Formula & Space group & System & Theory & Result & experiment \\
\hline
Mn$_6$N & P-31m, no. 162 & biaxial ε$_∥$ = +1.6%, (0001) plane & DFT (r2SCAN) & a-axis length 4.487 Å; unit-cell parameter c 4.007 Å; volumetric mass density 8.168 g/cc; average distance from each atom to its closest neighbor 1.866 Å; minimum first-shell distance around N 1.866 Å; maximum first-shell bond length around nitrogen 1.866 Å & - \\
Pt$_5$Ta & C2/m, no. 12 & biaxial ε$_∥$ = +3%, (001) plane & DFT (r2SCAN) & a-axis length 9.258 Å; lattice parameter b 4.015 Å; unit-cell parameter c 5.519 Å; volumetric mass density 20.09 g/cc; average distance from each atom to its closest neighbor 2.738 Å; minimum first-shell distance around Pt 2.730 Å & - \\
PbO$_2$ & C2/m, no. 12 & +2% strain applied along the [010] axis & DFT (r2SCAN) & a-axis length 15.50 Å; lattice parameter b 3.464 Å; unit-cell parameter c 4.951 Å; volumetric mass density 8.999 g/cc; average distance from each atom to its closest neighbor 2.153 Å; minimum first-shell distance around Pb 2.135 Å & unstrained PbO2 (plattnerite, P42/mnm): density = 9.42 g/cm³ (natural mineral) \\
Pb$_3$SnF$_4$Br$_4$ & Cm, no. 8 & -0.8% strain applied along the [010] axis & rVV10 & a-axis length 12.24 Å; lattice parameter b 8.942 Å; unit-cell parameter c 6.627 Å; volumetric mass density 5.867 g/cc; average distance from each atom to its closest neighbor 2.584 Å; minimum first-shell distance around Sn 2.224 Å & - \\
Zn4Si3GeN8 & P1 & at 3 GPa & DFT (r2SCAN) & a-axis length 5.039 Å; lattice parameter b 5.261 Å; unit-cell parameter c 6.267 Å; volumetric mass density 5.302 g/cc; average distance from each atom to its closest neighbor 1.813 Å; minimum first-shell distance around Si 1.732 Å & - \\
LaZr2Ga2 & Fmmm & - & DFT-PBEsol & a-axis length 6.031 Å; lattice parameter b 6.026 Å; unit-cell parameter c 12.55 Å; volumetric mass density 6.708 g/cc; average distance from each atom to its closest neighbor 2.798 Å; average bond length from Zr to its 8 closest atoms 2.928 Å & - \\
Ga$_3$PSb$_2$ & P3m1, no. 156 & under 1 GPa pressure & DFT (r2SCAN) & a-axis length 4.160 Å; unit-cell parameter c 10.21 Å; volumetric mass density 5.251 g/cc; average distance from each atom to its closest neighbor 2.492 Å; minimum first-shell distance around Ga 2.351 Å; maximum first-shell bond length around gallium 2.643 Å & - \\
ScLiSeTe & P3m1, no. 156 & - & DFT (r2SCAN) & a-axis length 4.086 Å; unit-cell parameter c 7.091 Å; volumetric mass density 4.187 g/cc; average distance from each atom to its closest neighbor 2.617 Å & - \\